Computed values

a (1 0 0)-oriented CaBiO2Cl surface (space group P2_1/m) was studied in r2SCAN meta-GGA, where its VBM depth below vacuum equals 6.69 eV.
Within r²SCAN+rVV10, the (010) surface of LiZnCl3 (space group Cmc21) is found to have a VBM depth below vacuum of 8.12 eV.
a (10-10)-oriented BaBeSiO4 surface (space group P6_3) was studied in r2SCAN meta-GGA, where its VBM depth below vacuum equals 4.78 eV.
a (1 0 -1)-oriented Li2PdO3 surface (space group C2/m) was studied in r²SCAN+rVV10, where its VBM depth below vacuum equals 5.41 eV.